## GeS2 in non-crystalline form, one Kr atom, bottleneck geometry for a single cell: centre to nearest atom of the empty glass 1.94 Å, shortest guest–glass separation Kr···S 3.22 Å
r²SCAN+rVV10 results
remark: a learned potential made the glass
jump distance: 4.8 Å
max net atomic shift over the hop (glass atoms only): 0.9 Å
Em of that single hop from its higher-energy site (coarser settings): 0.19 eV
ΔE‡ for that one hop from the deeper to the shallower site (coarser settings): 0.81 eV

## SnO2 in non-crystalline form, one He atom, at one cell's bottleneck, in a ring of 5 Sn and 5 O atoms, centred 1.83 Å from the nearest atom of the undisturbed glass, closest contact He to O 2.13 Å
r²SCAN+rVV10 results
remark: a learned potential made the glass
jump distance: 4.0 Å
max net atomic shift over the hop (glass atoms only): 0.3 Å
Em of that single hop from its higher-energy site (coarser settings): 0.26 eV
ΔE‡ for that one hop from the deeper to the shallower site (coarser settings): 0.97 eV

## amorphous SiO2 with one OH group per six Si atoms (Si36O75H6 model), one NO molecule, bottleneck geometry for a single cell: centre to nearest atom of the empty glass 2.35 Å, shortest guest–glass separation N···O 2.58 Å
r²SCAN+rVV10 results
remark: the glass is a bond-switching model; the search can miss sites where the gas takes an electron or reacts
jump distance: 2.5 Å
max net atomic shift over the hop (glass atoms only): 0.9 Å
Em of that single hop from its higher-energy site (coarser settings): 0.07 eV
ΔE‡ for that one hop from the deeper to the shallower site (coarser settings): 0.24 eV

## Hf2Si2O5N2 in non-crystalline form, one He atom, at one cell's bottleneck, in a ring of 2 Hf, 2 Si, 1 N and 3 O atoms, centred 1.87 Å from the nearest atom of the undisturbed glass, closest contact He to O 2.06 Å
r²SCAN+rVV10 results
remark: a learned potential made the glass
jump distance: 5.9 Å
max net atomic shift over the hop (glass atoms only): 0.1 Å
Em of that single hop from its higher-energy site (coarser settings): 1.10 eV
ΔE‡ for that one hop from the deeper to the shallower site (coarser settings): 1.42 eV

## amorphous Na2Si2O5, one triplet O2 molecule, at one cell's bottleneck, centred 0.59 Å from the nearest atom of the undisturbed glass, closest contact O to O 2.21 Å
r²SCAN+rVV10 results
remark: a learned potential made the glass; bonds of the glass change; the search can miss sites where the gas takes an electron or reacts; a lower path may be missing
jump distance: 0.7 Å
max net atomic shift over the hop (glass atoms only): 1.9 Å
Em of that single hop from its higher-energy site (coarser settings): 0.20 eV
ΔE‡ for that one hop from the deeper to the shallower site (coarser settings): 0.28 eV

## amorphous TiSi2O6, one HCl molecule, at one cell's bottleneck, in a ring of 2 Ti, 4 Si and 6 O atoms, centred 1.8 Å from the nearest atom of the undisturbed glass, closest contact H to O 2.14 Å
r²SCAN+rVV10 results
remark: a learned potential made the glass; for the intact gas, which may also react with the glass
jump distance: 6.7 Å
max net atomic shift over the hop (glass atoms only): 0.5 Å
Em of that single hop from its higher-energy site (coarser settings): 0.79 eV
ΔE‡ for that one hop from the deeper to the shallower site (coarser settings): 1.78 eV

## GeSe2 in non-crystalline form, one CH4 molecule, bottleneck geometry for a single cell: centre to nearest atom of the empty glass 2.25 Å, shortest guest–glass separation H···Se 2.77 Å
r²SCAN+rVV10 results
remark: a learned potential made the glass
jump distance: 7.2 Å
max net atomic shift over the hop (glass atoms only): 0.5 Å
Em of that single hop from its higher-energy site (coarser settings): 0.84 eV
ΔE‡ for that one hop from the deeper to the shallower site (coarser settings): 1.01 eV

## GeSe in non-crystalline form, one He atom, at one cell's bottleneck, in a ring of 11 Ge and 5 Se atoms, centred 2.15 Å from the nearest atom of the undisturbed glass, closest contact He to Se 2.54 Å
r²SCAN+rVV10 results
remark: a learned potential made the glass
jump distance: 4.6 Å
max net atomic shift over the hop (glass atoms only): 0.3 Å
Em of that single hop from its higher-energy site (coarser settings): 0.34 eV
ΔE‡ for that one hop from the deeper to the shallower site (coarser settings): 0.58 eV

## As2Se3 in non-crystalline form, one NO molecule, bottleneck geometry for a single cell: centre to nearest atom of the empty glass 1.83 Å, shortest guest–glass separation N···Se 2.56 Å
r²SCAN+rVV10 results
remark: a learned potential made the glass; the search can miss sites where the gas takes an electron or reacts; a lower path may be missing
jump distance: 5.2 Å
max net atomic shift over the hop (glass atoms only): 0.5 Å
Em of that single hop from its higher-energy site (coarser settings): 0.19 eV
ΔE‡ for that one hop from the deeper to the shallower site (coarser settings): 0.67 eV

## GeO2 in non-crystalline form, one Ar atom, at one cell's bottleneck, in a ring of 11 Ge and 11 O atoms, centred 1.79 Å from the nearest atom of the undisturbed glass, closest contact Ar to O 2.65 Å
r²SCAN+rVV10 results
remark: a learned potential made the glass
jump distance: 3.3 Å
max net atomic shift over the hop (glass atoms only): 1.2 Å
Em of that single hop from its higher-energy site (coarser settings): 0.37 eV
ΔE‡ for that one hop from the deeper to the shallower site (coarser settings): 1.29 eV